Relaxed structures from a DFT study of interstitial H near the interface of amorphous ZrO2 on amorphous Al2O3

They can include metastable forms and reference structures, such as a clean host or a free molecule. Learned potentials proposed many of the starting structures, and made any amorphous part.

A periodic cell (Al52HO158Zr40, charge +1), relaxed in r2SCAN:
251
Lattice="11 0 0 0 11 0 0 0 23.5601" pbc="T T T"
O 0.71 4.498 0.114
Zr 0.029 6.534 0.186
Zr 4.61 2.235 0.441
Zr 1.099 9.45 0.355
O 2.308 0.125 0.534
O 9.597 3.083 0.498
O 3.834 5.352 0.506
O 7.009 7.183 0.53
Zr 8.097 1.797 0.805
O 9.972 8.202 1.038
Zr 7.984 8.843 1.039
Zr 4.428 9.982 1.037
O 4.33 7.721 1.435
O 8.513 10.916 1.395
O 1.43 7.585 1.466
O 0.825 1.905 1.633
O 7.452 4.934 1.598
O 6.247 9.745 1.758
Zr 5.394 5.729 1.919
O 4.317 1.027 2.005
O 4.995 3.635 2.041
Zr 10.968 3.757 2.135
O 10.202 5.779 2.12
O 0.634 9.892 2.32
O 6.945 1.628 2.607
O 3.231 9.81 2.692
Zr 2.024 0.573 2.751
O 1.628 4.273 2.999
Zr 10.681 8.058 3.006
O 8.488 8.936 3.108
Zr 2.962 7.848 3.213
Zr 7.404 10.76 3.335
Zr 8.339 5.338 3.396
O 3.934 6.081 3.382
O 6.68 6.68 3.377
Zr 5.138 2.361 3.632
O 9.493 3.538 3.569
O 1.262 6.965 4.009
O 3.246 1.6 4.108
O 6.975 3.937 4.224
O 8.975 0.642 4.304
O 9.436 6.959 4.371
O 0.94 0.728 4.463
O 6.133 9.656 4.517
Zr 2.594 4.933 4.559
O 4.399 3.925 4.742
Zr 7.503 7.949 4.893
O 0.015 8.963 4.899
Zr 8.357 2.474 5.041
O 3.592 8.296 5.101
O 6.387 1.581 5.239
O 1.745 3.385 5.617
Zr 10.411 10.775 5.553
O 7.56 5.998 5.72
H 4.219 6.848 5.769
O 8.627 9.47 5.761
Zr 2.3 1.402 5.971
Zr 5.941 4.667 5.977
Zr 10.991 7.127 6.002
O 1.706 5.908 6.249
Zr 4.798 9.484 6.168
O 4.126 0.432 6.291
O 10.052 1.971 6.286
O 10.241 5.186 6.273
O 4.291 6.107 6.421
O 7.733 3.486 6.709
O 6.496 8.332 6.67
O 1.3 10.83 6.774
O 4.848 3.325 7.229
Zr 0.746 4.122 7.239
Zr 5.735 1.443 7.435
O 1.08 8.11 7.476
O 7.786 0.818 7.588
Zr 8.542 5.295 7.568
Zr 7.823 9.7 7.609
O 9.934 10.504 7.627
O 9.419 7.275 7.709
O 1.612 2.328 7.91
Zr 2.773 6.982 7.891
O 5.822 10.386 7.933
O 6.467 5.304 7.972
O 3.736 8.795 7.973
Zr 9.543 1.633 8.254
O 10.012 3.76 8.434
Zr 0.748 9.926 8.503
O 1.485 5.446 8.617
O 4.007 1.033 8.898
Zr 5.158 4.241 9.063
O 6.21 2.426 9.23
O 4.14 6.06 9.425
O 0.034 0.785 9.532
O 8.42 9.293 9.504
O 8.589 5.587 9.615
Zr 4.328 10.082 9.561
Zr 2.266 1.808 9.81
O 3.241 3.671 9.807
Zr 9.5 7.444 9.919
O 2.211 10.462 9.856
O 8.946 2.185 10.139
O 5.819 8.523 10.148
O 0.085 8.734 10.068
O 2.323 7.421 10.15
Zr 2.134 5.319 10.538
Zr 9.615 4.065 10.644
O 0.846 3.69 10.653
O 5.856 10.967 10.704
Zr 5.652 1.905 11.13
O 5.62 4.061 11.103
O 10.688 6.067 11.098
Zr 4.546 7.279 11.073
Zr 7.318 9.631 11.21
Zr 10.207 0.867 11.483
O 3.729 1.607 11.464
O 3.692 9.101 11.453
O 8.489 7.865 11.613
Zr 1.58 8.964 11.587
O 1.31 1.44 11.787
O 8.24 0.353 11.95
O 8.273 4.469 12.173
O 3.265 5.982 12.189
O 6.211 6.576 12.212
O 10.197 2.743 12.295
Al 6.553 4.841 12.311
O 10.977 10.116 12.303
Al 0.909 3.172 12.39
Al 2.766 1.225 12.931
Al 10.799 6.29 12.877
O 6.496 2.119 12.957
O 1.161 7.472 13.006
Al 7.591 7.364 13.134
O 0.739 4.804 13.197
O 6.986 9.113 13.176
O 2.139 10.465 13.407
Al 8.133 1.347 13.541
O 2.26 2.914 13.554
O 9.14 6.328 13.7
O 4.274 0.64 13.829
Al 2.779 6.605 13.818
O 9.839 0.748 13.864
O 6.641 4.63 14.069
Al 0.345 10.682 14.071
Al 8.431 4.562 14.166
O 3.576 8.196 14.151
Al 5.643 1.534 14.421
Al 3.606 10.017 14.442
O 8.663 2.828 14.48
O 4.402 5.864 14.648
O 7.048 0.469 14.737
Al 1.556 4.094 14.849
O 6.798 7.325 14.907
Al 6.873 9.698 14.853
O 0.881 1.207 15.07
Al 10.245 2.13 15.097
Al 4.933 7.535 15.185
Al 5.41 4.613 15.317
O 1.968 5.841 15.257
O 10.839 9.644 15.404
O 10.851 3.849 15.478
O 5.203 9.495 15.451
O 5.23 2.812 15.581
O 8.248 9.178 15.833
O 8.442 5.215 15.973
O 3.078 10.798 15.962
Al 8.222 7.309 16.085
Al 2.198 1.336 16.232
O 2.401 3.194 16.178
O 9.995 7.082 16.388
O 9.667 1.226 16.509
Al 9.336 10.424 16.547
Al 10.255 5.193 16.616
Al 0.068 8.457 16.693
O 4.321 7.343 16.844
Al 2.274 6.256 17.001
O 5.852 4.891 17.066
Al 4.347 10.301 17.19
Al 5.508 2.401 17.351
O 1.636 7.922 17.351
O 5.309 0.723 17.491
O 7.251 2.854 17.549
Al 7.642 4.669 17.51
O 0.721 5.512 17.556
Al 8.526 1.667 17.747
O 7.364 7.146 17.666
O 10.35 9.689 17.823
O 8.027 10.989 17.796
O 2.459 1.54 17.942
Al 2.516 3.384 17.972
Al 5.618 7.61 17.989
O 9.572 4.372 18.109
O 3.18 5.175 18.092
O 5.533 9.33 18.197
O 2.975 10.068 18.407
O 4.385 3.152 18.586
Al 4.888 4.968 18.631
Al 2.127 8.657 18.889
Al 6.875 10.252 18.866
O 1.138 3.546 19.14
Al 0.127 5.056 19.23
O 9.138 2.047 19.328
O 7.603 5.119 19.26
O 5.309 6.574 19.35
Al 2.655 0.505 19.45
Al 8.022 6.965 19.438
Al 10.67 10.365 19.431
O 0.829 0.623 19.742
O 9.751 6.844 19.652
O 7.668 8.857 19.662
Al 8.791 3.827 19.772
O 0.673 8.98 19.859
O 1.104 6.216 20.232
O 3.032 7.907 20.181
O 6.676 0.418 20.267
Al 0.95 2.299 20.379
O 5.313 4.417 20.441
O 2.707 1.998 20.479
Al 3.939 3.207 20.583
Al 0.001 7.548 20.623
O 9.425 10.772 20.587
Al 8.241 1.265 20.706
O 10.225 4.234 20.739
O 3.714 10.639 20.774
O 7.8 3.018 21.037
Al 2.682 6.299 21.023
Al 5.757 6.059 21.128
O 7.277 6.974 21.153
Al 5.253 0.289 21.445
O 2.956 4.524 21.365
Al 7.229 8.71 21.361
Al 3.949 8.898 21.362
O 5.028 2.212 21.6
O 5.644 9.368 21.68
Al 6.346 3.444 21.828
O 4.37 6.934 21.903
O 0.406 2.39 22.089
O 0.082 8.059 22.334
Al 9.474 10.616 22.338
O 8.414 1.004 22.491
Al 10.322 3.847 22.535
O 6.407 5.055 22.546
O 8.355 9.272 22.596
O 2.009 6.383 22.745
O 9.398 5.499 22.951
Al 2.488 4.533 23.134
O 3.13 8.878 23.055
O 0.019 10.935 23.076
O 5.09 0.343 23.235
O 2.733 2.757 23.449
Al 1.243 1.509 23.463
O 6.544 2.709 23.508
Al 7.73 5.67 23.523
Al 3.505 7.074 23.524

A periodic cell (Al52HO158Zr40, charge -1), relaxed in r2SCAN:
251
Lattice="11 0 0 0 11 0 0 0 23.5601" pbc="T T T"
Al 7.729 5.672 0.004
O 0.705 4.49 0.117
Al 3.29 7.123 0.09
Zr 0.025 6.542 0.155
Zr 1.116 9.443 0.403
Zr 4.646 2.254 0.516
O 9.607 3.075 0.498
O 3.737 5.391 0.547
O 7.11 7.233 0.512
O 2.311 0.123 0.6
Zr 8.133 1.752 0.836
O 10.126 8.283 1.048
Zr 8.049 8.899 1.079
Zr 4.502 9.982 1.074
O 1.681 7.509 1.265
O 4.368 7.78 1.42
O 8.653 10.899 1.368
O 7.438 4.953 1.63
O 0.837 1.908 1.663
O 6.338 9.812 1.777
Zr 5.324 5.743 1.927
O 4.332 1.026 2.026
O 5.009 3.668 2.057
Zr 10.972 3.771 2.117
O 10.221 5.861 2.116
O 0.828 9.717 2.434
O 6.984 1.581 2.562
Zr 2.135 0.607 2.781
O 3.373 9.874 2.77
O 1.613 4.285 2.986
Zr 10.618 7.996 3.065
O 8.517 8.873 3.124
Zr 2.922 7.945 3.232
O 3.87 6.181 3.353
O 6.626 6.651 3.406
Zr 8.272 5.297 3.456
Zr 7.436 10.759 3.504
O 9.507 3.558 3.55
Zr 5.254 2.381 3.741
O 1.238 6.974 3.935
O 9.209 0.669 4.119
O 3.275 1.686 4.113
O 6.966 3.8 4.226
O 9.393 6.913 4.424
O 1.032 0.704 4.487
Zr 2.553 5.007 4.538
O 6.052 9.484 4.455
O 4.34 4.059 4.636
Zr 7.441 7.889 4.912
O 6.721 1.171 5.049
Zr 8.441 2.397 4.986
O 10.922 8.908 4.983
O 3.485 8.327 5.165
Zr 10.452 10.786 5.52
O 1.744 3.417 5.629
O 8.458 9.665 5.637
O 7.551 5.87 5.676
H 4.215 6.829 5.818
Zr 2.353 1.451 5.98
Zr 5.826 4.498 5.973
Zr 10.877 7.1 6.081
Zr 4.797 9.506 6.134
O 4.182 0.48 6.206
O 1.611 5.933 6.245
O 10.042 1.91 6.28
O 10.188 5.106 6.262
O 4.173 6.085 6.457
O 7.618 3.284 6.721
O 6.492 8.296 6.685
O 1.344 10.867 6.804
Zr 0.733 4.132 7.243
Zr 5.787 1.605 7.262
O 4.594 3.374 7.342
Zr 8.459 5.194 7.523
O 1.039 8.107 7.506
O 9.382 7.239 7.638
Zr 7.782 9.743 7.571
O 9.934 10.45 7.576
O 7.79 0.807 7.748
Zr 2.751 6.992 7.85
O 5.796 10.423 7.846
O 1.559 2.349 7.932
O 6.439 5.243 7.963
O 3.716 8.807 7.977
Zr 9.536 1.612 8.267
O 9.967 3.73 8.418
Zr 0.743 9.925 8.48
O 1.472 5.465 8.624
O 3.941 1.042 8.862
Zr 5.083 4.271 9.076
O 6.171 2.488 9.204
O 4.093 6.102 9.425
O 10.987 0.742 9.543
O 8.394 9.259 9.465
Zr 4.329 10.123 9.502
O 8.592 5.586 9.578
Zr 2.282 1.819 9.792
O 3.168 3.698 9.918
Zr 9.48 7.447 9.887
O 2.193 10.448 9.867
O 5.809 8.53 10.14
O 0.051 8.744 10.069
O 8.936 2.189 10.167
O 2.285 7.448 10.207
Zr 9.59 4.068 10.629
Zr 2.064 5.36 10.567
O 5.887 10.983 10.635
O 0.755 3.729 10.653
Zr 5.687 1.92 11.085
O 5.573 4.064 11.137
O 10.675 6.095 11.097
Zr 4.508 7.31 11.064
Zr 7.308 9.626 11.172
Zr 10.199 0.872 11.483
O 3.769 1.574 11.452
O 3.695 9.134 11.456
O 8.48 7.86 11.593
Zr 1.579 8.995 11.557
O 1.319 1.468 11.762
O 8.241 0.342 11.95
O 8.253 4.484 12.173
O 3.258 5.998 12.203
O 6.192 6.594 12.212
O 10.182 2.736 12.326
Al 6.527 4.859 12.309
O 10.97 10.131 12.314
Al 0.889 3.182 12.376
Al 2.778 1.241 12.904
O 6.504 2.119 12.947
Al 10.793 6.315 12.871
O 1.152 7.49 13.021
Al 7.58 7.374 13.118
O 0.736 4.822 13.184
O 6.985 9.121 13.162
O 2.136 10.493 13.4
Al 8.128 1.35 13.533
O 2.246 2.92 13.543
O 9.135 6.341 13.697
Al 2.757 6.632 13.813
O 4.262 0.664 13.852
O 9.823 0.742 13.889
Al 8.424 4.568 14.144
O 6.638 4.655 14.068
Al 0.344 10.69 14.07
O 3.565 8.214 14.164
Al 5.645 1.552 14.411
Al 3.594 10.033 14.434
O 8.65 2.835 14.486
O 7.045 0.477 14.734
O 4.398 5.89 14.667
Al 1.557 4.094 14.839
Al 6.876 9.705 14.839
O 6.796 7.342 14.909
O 0.871 1.212 15.083
Al 10.234 2.132 15.096
Al 4.929 7.557 15.192
Al 5.413 4.641 15.317
O 1.966 5.841 15.253
O 5.206 9.508 15.445
O 10.846 9.646 15.407
O 10.85 3.851 15.465
O 5.231 2.846 15.558
O 8.253 9.187 15.824
O 8.444 5.223 15.969
O 3.054 10.775 15.962
Al 8.22 7.318 16.087
Al 2.203 1.33 16.23
O 2.402 3.191 16.176
O 9.997 7.087 16.391
O 9.657 1.23 16.516
Al 9.341 10.428 16.544
Al 10.253 5.19 16.606
Al 0.074 8.46 16.695
O 4.338 7.38 16.859
Al 2.267 6.245 16.998
O 5.864 4.9 17.068
Al 4.362 10.298 17.169
Al 5.503 2.422 17.323
O 1.64 7.914 17.347
O 5.279 0.752 17.401
O 7.25 2.847 17.529
Al 7.653 4.652 17.5
O 0.723 5.493 17.54
O 7.371 7.168 17.675
Al 8.511 1.655 17.753
O 10.357 9.698 17.823
O 8.028 10.974 17.809
O 2.479 1.535 17.939
Al 2.538 3.377 17.972
Al 5.629 7.633 18.009
O 9.58 4.355 18.096
O 3.198 5.175 18.076
O 5.567 9.36 18.202
O 2.998 10.06 18.398
O 4.407 3.162 18.585
Al 4.909 4.981 18.646
Al 2.152 8.648 18.884
Al 6.925 10.217 18.917
O 1.156 3.532 19.137
Al 0.142 5.039 19.218
O 7.612 5.106 19.241
O 9.121 2.049 19.328
O 5.319 6.587 19.364
Al 10.694 10.366 19.436
Al 2.688 0.493 19.452
Al 8.015 6.941 19.456
O 9.752 6.819 19.641
O 0.86 0.619 19.745
O 7.688 8.826 19.712
Al 8.801 3.827 19.776
O 0.687 8.969 19.837
O 1.138 6.222 20.16
O 3.057 7.908 20.172
O 6.693 0.411 20.275
Al 0.992 2.293 20.393
O 2.745 1.991 20.469
O 5.334 4.433 20.453
Al 3.977 3.2 20.592
Al 0.015 7.529 20.594
O 9.45 10.778 20.584
Al 8.252 1.267 20.723
O 10.245 4.23 20.733
O 3.744 10.626 20.769
Al 2.699 6.295 21.015
O 7.824 3.036 21.058
Al 5.717 6.067 21.194
O 7.268 6.934 21.169
O 2.973 4.506 21.351
Al 7.246 8.668 21.421
Al 3.958 8.87 21.401
Al 5.267 0.285 21.466
O 5.07 2.207 21.586
O 5.662 9.352 21.704
Al 6.371 3.439 21.873
O 4.322 6.938 21.946
O 0.435 2.39 22.095
O 0.044 8.034 22.292
Al 9.505 10.614 22.347
O 8.435 0.995 22.485
Al 10.323 3.836 22.541
O 6.373 5.053 22.608
O 8.399 9.264 22.599
O 1.946 6.335 22.658
O 9.389 5.477 22.952
O 3.09 8.913 23.041
Al 2.48 4.523 23.122
O 0.061 10.933 23.07
O 5.096 0.35 23.247
Al 1.264 1.505 23.497
O 6.575 2.685 23.522
O 2.76 2.751 23.459

A periodic cell (Al52HO158Zr40, net moment 1 μB), relaxed in r2SCAN:
251
Lattice="11 0 0 0 11 0 0 0 23.5601" pbc="T T T"
O 0.699 4.49 0.122
Zr 0.004 6.535 0.127
Zr 4.617 2.26 0.43
Zr 1.194 9.379 0.392
O 9.615 3.07 0.513
O 3.74 5.383 0.494
O 7.1 7.224 0.521
O 2.368 0.113 0.656
Zr 8.121 1.794 0.823
O 10.13 8.282 1.078
Zr 8.02 8.887 1.072
Zr 4.369 9.985 1.052
O 1.683 7.39 1.204
O 4.349 7.778 1.341
O 8.58 10.945 1.464
O 7.422 4.955 1.607
O 0.85 1.895 1.689
O 6.288 9.795 1.733
Zr 5.293 5.803 1.91
O 4.343 1.145 2.034
O 4.996 3.712 2.002
Zr 10.97 3.758 2.143
O 10.173 5.83 2.123
O 0.992 9.577 2.49
O 6.971 1.676 2.627
Zr 2.164 0.588 2.822
Zr 2.813 8.03 2.945
O 1.603 4.292 3.013
O 3.523 9.966 2.953
Zr 10.62 7.968 3.09
O 8.48 8.928 3.136
O 3.842 6.22 3.312
Zr 7.365 10.794 3.348
Zr 8.27 5.322 3.393
O 6.622 6.681 3.411
Zr 5.158 2.481 3.626
O 9.459 3.55 3.571
O 1.24 6.963 3.877
O 3.277 1.7 4.155
O 8.963 0.641 4.336
O 6.928 3.952 4.272
O 9.367 6.933 4.429
O 0.98 0.721 4.476
Zr 2.543 5.108 4.521
O 6.119 9.655 4.534
O 4.362 4.059 4.674
Zr 7.458 7.956 4.906
O 10.969 8.936 4.973
Zr 8.325 2.491 5.064
O 3.53 8.291 5.098
O 6.391 1.552 5.221
H 3.816 7.391 5.409
O 1.765 3.47 5.622
Zr 10.419 10.791 5.559
O 7.491 6.019 5.784
O 8.609 9.459 5.785
Zr 2.297 1.479 5.989
Zr 5.764 4.849 6.001
Zr 10.85 7.175 6.134
O 1.58 5.987 6.222
Zr 4.801 9.546 6.184
O 4.12 0.466 6.294
O 10.065 1.986 6.286
O 10.164 5.188 6.309
O 4.158 6.121 6.435
O 6.46 8.362 6.694
O 7.726 3.45 6.769
O 1.305 10.886 6.802
O 4.821 3.338 7.195
Zr 0.725 4.164 7.214
Zr 5.755 1.493 7.399
O 1.074 8.133 7.514
O 7.789 0.825 7.59
Zr 8.468 5.244 7.579
Zr 7.814 9.718 7.617
O 9.936 10.508 7.63
O 9.4 7.295 7.732
Zr 2.811 6.958 7.809
O 1.602 2.376 7.911
O 5.808 10.427 7.914
O 6.399 5.33 8.006
O 3.728 8.82 7.958
Zr 9.545 1.653 8.249
O 10.012 3.759 8.456
Zr 0.758 9.931 8.5
O 1.513 5.464 8.597
O 3.981 1.053 8.891
Zr 5.093 4.241 9.061
O 6.184 2.451 9.215
O 4.102 6.085 9.439
O 0.036 0.812 9.533
O 8.409 9.301 9.514
O 8.581 5.59 9.62
Zr 4.315 10.102 9.551
Zr 2.252 1.82 9.799
O 3.208 3.688 9.831
Zr 9.495 7.454 9.934
O 2.206 10.469 9.869
O 8.923 2.183 10.141
O 5.801 8.534 10.145
O 0.067 8.755 10.082
O 2.306 7.446 10.24
Zr 2.101 5.36 10.544
Zr 9.61 4.058 10.636
O 0.82 3.711 10.655
O 5.865 10.986 10.674
Zr 5.651 1.918 11.121
O 5.611 4.071 11.094
O 10.693 6.084 11.099
Zr 4.515 7.3 11.081
Zr 7.3 9.633 11.209
Zr 10.202 0.863 11.475
O 3.732 1.612 11.461
O 3.701 9.139 11.466
O 8.483 7.872 11.623
Zr 1.581 8.978 11.593
O 1.307 1.448 11.78
O 8.236 0.348 11.953
O 8.268 4.474 12.169
O 3.273 5.962 12.204
O 6.202 6.591 12.211
O 10.187 2.735 12.292
Al 6.548 4.858 12.296
O 10.965 10.123 12.315
Al 0.898 3.175 12.383
Al 2.764 1.23 12.922
Al 10.802 6.298 12.882
O 6.492 2.12 12.953
O 1.163 7.475 13.026
Al 7.583 7.368 13.139
O 0.727 4.803 13.195
O 6.976 9.117 13.182
O 2.135 10.472 13.401
Al 8.13 1.35 13.536
O 2.25 2.911 13.55
O 9.14 6.33 13.698
O 4.27 0.646 13.83
Al 2.785 6.604 13.819
O 9.831 0.748 13.874
O 6.643 4.646 14.055
Al 8.429 4.562 14.149
O 3.585 8.199 14.147
Al 0.339 10.685 14.073
Al 5.64 1.538 14.422
Al 3.603 10.018 14.431
O 8.657 2.83 14.478
O 7.048 0.476 14.735
O 4.409 5.881 14.666
Al 1.556 4.081 14.845
O 6.805 7.325 14.913
Al 6.879 9.708 14.856
O 0.875 1.2 15.079
Al 10.237 2.123 15.101
O 1.976 5.824 15.248
Al 4.941 7.547 15.194
Al 5.426 4.631 15.313
O 10.837 9.64 15.403
O 10.849 3.836 15.465
O 5.209 9.499 15.451
O 5.235 2.837 15.559
O 8.252 9.18 15.835
O 3.068 10.776 15.95
O 8.444 5.208 15.97
Al 8.224 7.309 16.095
Al 2.206 1.32 16.228
O 2.404 3.18 16.174
O 10 7.073 16.384
O 9.658 1.22 16.515
Al 10.251 5.176 16.601
Al 9.344 10.418 16.555
Al 0.072 8.448 16.684
O 4.351 7.372 16.858
Al 2.264 6.228 16.993
O 5.874 4.886 17.065
Al 4.37 10.29 17.167
Al 5.511 2.411 17.324
O 1.64 7.899 17.322
O 5.292 0.741 17.396
O 7.256 2.836 17.54
Al 7.663 4.64 17.508
O 0.727 5.467 17.523
O 7.378 7.16 17.679
Al 8.524 1.649 17.764
O 10.365 9.682 17.824
O 8.04 10.968 17.819
O 2.485 1.526 17.934
Al 2.534 3.367 17.967
Al 5.638 7.629 18.008
O 9.582 4.337 18.093
O 3.202 5.167 18.076
O 5.574 9.355 18.213
O 2.994 10.052 18.375
O 4.406 3.15 18.581
Al 4.915 4.971 18.632
Al 2.155 8.635 18.854
Al 6.935 10.213 18.924
O 1.157 3.515 19.135
Al 0.144 5.022 19.203
O 9.137 2.037 19.34
O 7.625 5.097 19.251
Al 2.692 0.481 19.437
O 5.342 6.571 19.356
Al 10.709 10.35 19.435
Al 8.028 6.937 19.454
O 9.761 6.807 19.616
O 0.868 0.606 19.741
O 7.715 8.826 19.712
Al 8.815 3.817 19.783
O 0.709 8.957 19.834
O 1.148 6.219 20.107
O 3.09 7.881 20.109
O 6.722 0.406 20.292
Al 0.999 2.278 20.396
O 5.354 4.411 20.434
O 2.752 1.972 20.468
Al 3.985 3.183 20.559
Al 0.023 7.512 20.569
O 9.481 10.765 20.605
Al 8.284 1.253 20.744
O 10.258 4.234 20.733
O 3.768 10.615 20.727
Al 2.708 6.271 20.947
O 7.854 3.022 21.082
Al 5.738 6.058 21.163
O 7.286 6.94 21.177
O 2.983 4.489 21.311
Al 3.981 8.857 21.331
Al 7.27 8.678 21.419
Al 5.275 0.267 21.456
O 5.074 2.201 21.578
O 5.676 9.348 21.678
Al 6.375 3.442 21.837
O 4.335 6.921 21.901
O 0.426 2.376 22.097
O 0 8.011 22.269
Al 9.569 10.604 22.36
O 8.486 0.985 22.519
Al 10.327 3.824 22.537
O 6.372 5.049 22.583
O 1.936 6.315 22.584
O 8.406 9.288 22.626
O 9.374 5.454 22.946
O 3.079 8.886 22.934
Al 2.461 4.522 23.079
O 0.109 10.941 23.126
O 5.05 0.35 23.234
O 2.73 2.746 23.429
Al 1.25 1.479 23.516
O 6.569 2.69 23.506
Al 7.717 5.667 23.538
Al 3.31 7.091 23.535
